Calculated properties

compound & space group & case & functional & N(E) within ~0.4 eV of E_F [states/eV per atom] \\
\hline
intermetallic Ag₄Al₅ & C2/m, #12 & - & v2-sregTM & 0.318 \\
Sc₄AuSeS₂ & P2/m, #10 & Nᵢ[0], 32-atom cell & r2SCAN-L & 0.552 \\